| formula | system | theory | remark | result |
|---|---|---|---|---|
| a free-standing (100) film of 7 cation layers cut from polar orthorhombic (Pca21) Hf0.5Zr0.5O2 | polar axis c, Hf and Zr in alternate planes, bare | r2SCAN+rVV10 | not checked against measurements | mean cation Bader charge in cation layer 7 (counted from the polarization's positive face) 2.59 e |
| unsupported 8-cation-layer (011) slab cleaved from ferroelectric o-ZrO2 (Pca21) | P ∥ c, OH⁻(ads) on the P+ face and H⁺(ads) on the P− face, 1 of each per 38 Å² cell | r2SCAN+rVV10 | not checked against measurements | mean cation Bader charge in cation layer 7 (counted from the polarization's positive face) 2.69 e; mean cation Bader charge in cation layer 8 (counted from the polarization's positive face) 2.62 e |
| free-standing HfO2 slab (parent phase: tetragonal P42/nmc, orientation: (101), cation layers: 8) | each surface loses 4 O per 45 Å² cell and gains 2 F per O lost, hkl referred to a 3.6 × 3.6 × 5.2 Å cell | r2SCAN+rVV10 | not checked against measurements; it may have no barrier to the lower form; only metastable | mean cation Bader charge in cation layer 7 (counted from the face with the higher vacuum level) 2.67 e; mean cation Bader charge in cation layer 8 (counted from the face with the higher vacuum level) 2.74 e |